DFT results

rSCAN gives monoclinic W2AlInO8 (#15) a density of states within about 0.4 eV of the Fermi level of 0.403 states/eV per atom. DFT-PBEsol predicts that the (001) surface of monoclinic BaSn2Te3 (#15) (8.7 Å film) has an electron affinity of 3.4 eV. DFT (r2SCAN) gives monoclinic SnGe8Si3 (#8) a lattice constant a of 20.89 Å, a lattice constant b of 4.027 Å and a lattice constant c of 6.965 Å. DFT-PBEsol gives SrCuGaN (P4/nmm) a lowest optical phonon at the zone centre (negative if imaginary) of 85.19 cm⁻¹. DFT-PBEsol gives the (010) surface of monoclinic NdH2O2Cl (#11) (5.7 Å film) a magnetic moment of 0.5 μB per atom. DFT-PBEsol gives the (100) surface of tetragonal Ca2Sc2Sb2P (#139) (12.1 Å film) a work function of 3.4 eV. PET-OMAD-S (machine-learned potential) gives a neutral Si vacancy (next to 2 Ge and 2 Si) in Ge3Si5 (P-4m2) (32-atom cell, Ge-rich) a formation energy of 2.9 eV. hybrid DFT (HSE06) gives the (001) surface of Pb3S2Se (Immm) (12.7 Å film) a theoretical smallest direct gap of 1.670 eV. DFT (r2SCAN) predicts that orthorhombic YLu2TaO7 (#63) has a lattice constant a of 7.335 Å, a lattice constant b of 10.34 Å and a lattice constant c of 7.398 Å. HISS predicts that the (010) surface of monoclinic CoCu3 (#12) (3.7 Å film) has a density of states within about 0.2 eV of the Fermi level of 0.245 states/eV per atom, a spin polarisation near the Fermi level of 3.58 % and a largest spin moment on one atom of 1.965 μB. hybrid DFT (HSE06) predicts that a Mo substitutional on As in trigonal BaPtAs2O8 (#147) (1 in 6) has a theoretical widest gap near the Fermi level of 2.974 eV, a theoretical gap between filled and empty levels of 0.522 eV, a net spin moment of the cell of 1 μB and a largest spin moment on one atom of 0.400 μB. DFT-PBEsol predicts that tetragonal SrCo2Sb2 (#139) has a volume of 20 Å³ per atom. DFT (r2SCAN) predicts that orthorhombic K2PdTe2 (#71) has a bulk modulus of 25 GPa. DFT-PBEsol predicts that the (110) surface of orthorhombic Ti3GeC (#63) (12.1 Å film) has a work function of 3.4 eV. HISS gives the (100) surface of orthorhombic In2AlSb3 (#59) (10.0 Å film) (remark: doubtful: it includes the strain energy of another functional's geometry) a surface energy of 0.4 J/m². r2SCAN+rVV10 gives the (100) surface of tetragonal TaRuO4 (#109) (10.2 Å film) a surface energy of 1.5 J/m². DFT-PBEsol gives the (010) surface of monoclinic AgGa2Al3 (#12) (8.7 Å film) a surface energy of 0.9 J/m². DFT-PBEsol predicts that hexagonal Zr4GaPN2 (#187) has a lowest optical phonon at the zone centre (negative if imaginary) of 95.76 cm⁻¹. hybrid DFT (HSE06) predicts that Zn2SiGeAs4 (Ama2) (remark: doubtful: it includes the strain energy of another functional's geometry) has a formation energy of -0.2 eV per atom. DFT-PBEsol gives the (110) surface of Rh4CoNi5 (C2/m) (10.5 Å film) a magnetic moment of 0.7 μB per atom. DFT (LDA) predicts that a Sb substitutional on Se in monoclinic Cd3SeTe2 (#9) (1 in 6) has a theoretical gap between filled and empty levels of 0.000 eV. DFT (r2SCAN) predicts that a neutral O interstitial in Ta5NbAs3P3 (P3m1) (36-atom cell) has a density of states within about 0.4 eV of the Fermi level of 0.159 states/eV per atom. SOGGA gives the (001) surface of monoclinic BiGaSe3 (#11) (20.0 Å film) (remark: doubtful: it includes the strain energy of another functional's geometry) a surface energy of 0.4 J/m². optB88-vdW gives W substituting for Zr in ZrGeO4 (I41/a) (1 in 4) (remark: doubtful: the run may have ended in a false, metastable or unconverged electronic or spin state) a theoretical widest gap near the Fermi level of 2.293 eV and a theoretical gap between filled and empty levels of 0.265 eV. SevenNet-l3i5 (machine-learned potential) predicts that Y6MgZn3Ga2 (Cm) has a bulk modulus of 60 GPa. WC predicts that a neutral As vacancy (site 1 of 2) in triclinic Ga6NP3As2 (#1) (24-atom cell, from the pure elements) (remark: doubtful: it includes the strain energy of another functional's geometry) has a formation energy of 2.0 eV. DFT-PBEsol gives a P substitutional on C (site 1 of 2) in monoclinic ZrTi5C6 (#12) (1 in 18) a density of states within about 0.4 eV of the Fermi level of 0.186 states/eV per atom. HSE03 predicts that Hf5Nb4C6 (P1) (remark: doubtful: it includes the strain energy of another functional's geometry) has an energy of mixing from Hf3C2 and Nb3C2 in the R-3m structure of -11.93 meV/atom. HSE12s+SOC gives the (110) surface of cubic TiTaW2 (#216) (4.5 Å film) (remark: doubtful: it includes the strain energy of another functional's geometry) a surface energy of 2.9 J/m². N12 predicts that the (001) surface of monoclinic ordered Sn0.2Ge0.4Si0.4 (#12) (11.0 Å film, hydrogen-capped) has an ionization energy of 4.3 eV. HSE06+D3(BJ) predicts that a sheet of monoclinic Hf2TiTe6 (#12) (1 layer) has a work function of 4.8 eV. optB88-vdW gives the (110) surface of tetragonal Y3PdZn2 (#123) (7.5 Å film) a work function of 3.6 eV.